Calculated properties

PBEsol ΔSCF on r2SCAN+rVV10 geometries gives a surface Mo atom (bonded to 10 Mo, and to 3 C and Pt of the adsorbate; 0.2 Å above the adsorbate-free surface's top heavy atom) beside the adsorbed product of the step Pt(MeCp)Me3 → Pt(MeCp)Me2* + Me* on clean Mo(110) (adsorbed at an areal density of 0.89/nm²) (remark: its lab check passed, but had no case like this; the product may have lower forms) a core-level Mo 3d5/2 binding energy (from the Fermi level, calibrated to one measured line) of 228.16 eV and a core-level Mo 3d5/2 binding-energy shift (relative to the substrate's own line) of 0.27 eV.